{"formula": "K₂NaAcCl₆", "sg": "P2₁/c", "xc": "r2SCAN+rVV10", "centre of gravity of the occupied Cl 3p states with respect to the top of the valence band [eV]": -0.65}
{"formula": "Cs₂TlVI₆", "sg": "C2/m", "xc": "r2SCAN+U+rVV10", "centre of gravity of the occupied V 3d states with respect to the top of the valence band [eV]": -1.60, "iodine 5p occupation number per atom": 5.5, "centre of gravity of the occupied I 5p states with respect to the top of the valence band [eV]": -1.38}
{"formula": "KZn₂NpCl₈", "sg": "R-3", "xc": "r2SCAN+U", "centre of gravity of the occupied Np 5f states with respect to the top of the valence band [eV]": -0.26, "chlorine 3p occupation number per atom": 5.6, "centre of gravity of the occupied Cl 3p states with respect to the top of the valence band [eV]": -2.76}
{"formula": "Ba₃SnI₈", "sg": "C222", "xc": "r2SCAN+rVV10", "centre of gravity of the occupied I 5p states with respect to the top of the valence band [eV]": -1.55}